Simulation summary

bare (111)-oriented copper surface, surface Cu atom (bonded to 9 Cu, and to Si and I of the adsorbate; 0.1 Å above the adsorbate-free surface's top heavy atom; one of 2 alike) beside intact adsorbed SiH2I2, θ = 1.14 nm⁻² by RPBE ΔSCF on r2SCAN+rVV10 geometries (remark: its lab check passed, but had no case like this; partly dissociated, with a bond stretched by over 18%; at best metastable, as a reacted form is lower) => copper 2p3/2 electron binding energy below the Fermi level after calibration against a single experimental peak 933.10 eV, binding energy offset of the copper 2p3/2 photoemission peak from the substrate's own peak 0.29 eV